DFT results

r2SCAN+rVV10 run on Zr4NiPtGe2Si2 (space group Cm, no. 8) finished: DOS near E_F (about ±0.4 eV) = 0.459 states/eV per atom, mixing energy relative to Zr2NiGeSi and Zr2PtGeSi in the C2/m structure = 5.732 meV atom⁻¹
r2SCAN+SOC run on La3Ga4 (space group Immm, no. 71) finished: DOS near E_F (about ±0.4 eV) = 0.720 states/eV per atom
PBEsol run on Ti2CoIn (space group P-1), Al substituting for Co, 1 in 6 (remark: doubtful: the average over energy may be far from the value at the Fermi level itself, and can even change the other way) finished: DOS near E_F (about ±0.4 eV) = 0.888 states/eV per atom
LAK run on CaMg14Hf (space group P4/mmm, no. 123), neutral vacancy on the Mg sublattice (V_Mg) (site 2 of 5), supercell size: 32 atoms finished: DOS near E_F (about ±0.4 eV) = 0.527 states/eV per atom